| Formula | Space group | Theory | B0 [GPa] |
|---|---|---|---|
| Si7C4Ge3 | R3m, #160 | PET-OMat-S (machine-learned potential) | 112 |
| Cs2TeBr3Cl3 | Fmm2, #42 | PBEsol | 11 |
| lutetium scandium yttrium oxide (LuScY2O6) | Cm, #8 | PBEsol | 129 |
| aluminum indium tungsten oxide (Al5InWO12) | P1, #1 | MACE-MPA-0 (machine-learned potential) | 184 |
| intermetallic CoPt2Ni | Cmmm, #65 | EAM (force field) | 224 |
| InGa5AsP2Sb3 | Cm, #8 | SevenNet-l3i5 (machine-learned potential) | 49 |
| LiCo3Fe3Si3Ge | R3m, #160 | PET-OMat-S (machine-learned potential) | 169 |
| Hg2ZnS3 | Imm2 | r2SCAN | 64 |
| SnPtS2Se2 | Imm2, #44 | PET-MAD-S 1.6 (machine-learned potential) | 44 |
| Au8Pd4In3Bi | I4/mmm | PET-MAD-S 1.6 (machine-learned potential) | 115 |
| normal spinel magnesium indate | - | LDA | 152 |
| intermetallic Mn2Co2Al3In | Fmmm, #69 | PET-OMat-S (machine-learned potential) | 128 |
| HfTiGa2As2 | C2 | MACE-MPA-0 (machine-learned potential) | 101 |
| hafnium titanium nitride (HfTiN2) | P-6m2, #187 | SevenNet-0 (machine-learned potential) | 279 |
| aluminum indium nitride (AlIn3N4) | P-43m, #215 | PBEsol | 150 |
| Ti2SiGe | P-6m2, #187 | PET-OMat-S (machine-learned potential) | 99 |